Computed values

PBEsol+SOC run on CrPt5P (P4/mmm), spins ferromagnetic finished: magnetic moment per atom = 0.46 Bohr magnetons per atom
DFT (r2SCAN) run on CoSe8V4 (C2/m, monoclinic) finished: magnetic moment per atom = 0.54 Bohr magnetons per atom